Calculated properties

NbCuTe<sub>2</sub> (#11) was studied in r²SCAN, where its electronic density of states near the Fermi level (within about 0.2 eV) equals 0.314 states/eV per atom.